DFT results

the reaction CH2CCH* → CHCCH* + H* on Mo/Si-terminated tetragonal MoSi2(110) was studied in harmonic transition-state theory on optB88-vdW//rev-vdW-DF2 (remark: the same calculation in rev-vdW-DF2 missed its lab check on barriers), where its log10 of the forward rate constant in s⁻¹ (200 °C) equals 5.2, its log10 of the forward rate constant in s⁻¹ (300 °C) equals 6.5, its log10 of the forward rate constant in s⁻¹ (400 °C) equals 7.5 and its log10 of the backward rate constant in s⁻¹ (300 °C, per site at unit coverages) equals 7.1.
the loss of one Cl atom from adsorbed Al(CH3)Cl2 to the Rh(100) surface, leaving Al(CH3)Cl* and Cl* was studied in harmonic transition-state theory on rev-vdW-DF2 (remark: this method missed its lab check on barriers), where its log10 of the forward rate constant in s⁻¹ (200 °C) equals 11.8, its log10 of the forward rate constant in s⁻¹ (300 °C) equals 11.9, its log10 of the forward rate constant in s⁻¹ (400 °C) equals 12.0, its log10 of the backward rate constant in s⁻¹ (300 °C, per site at unit coverages) equals 8.2 and its log10 of the reaction probability per collision from the gas (300 °C) equals 0.0.
the elementary step CH3OH* → CH3* + OH* over Ir(111) in the presence of 2.9 preadsorbed PF3 species per nm² (1.03 nm² cell) was studied in harmonic transition-state theory on rev-vdW-DF2 (remark: this method missed its lab check on clean surfaces' barriers), where its log10 of the forward rate constant in s⁻¹ (200 °C) equals -6.3, its log10 of the forward rate constant in s⁻¹ (300 °C) equals -2.9, its log10 of the forward rate constant in s⁻¹ (400 °C) equals -0.4, its log10 of the backward rate constant in s⁻¹ (300 °C, per site at unit coverages) equals -3.9 and its log10 of the reaction probability per collision from the gas (300 °C, if the layer doesn't block it) equals -13.2.
the decomposition of surface-bound HCHO to surface-bound CH2 and O on Mo(110) already carrying 10.7 O adatoms per nm² (1.12 nm² cell) was studied in harmonic transition-state theory on optB88-vdW//rev-vdW-DF2 (remark: the same calculation in rev-vdW-DF2 missed its lab check on clean surfaces' barriers; the layer has a lower arrangement that the search missed), where its log10 of the forward rate constant in s⁻¹ (200 °C) equals 4.5, its log10 of the forward rate constant in s⁻¹ (300 °C) equals 6.1 and its log10 of the forward rate constant in s⁻¹ (400 °C) equals 7.1.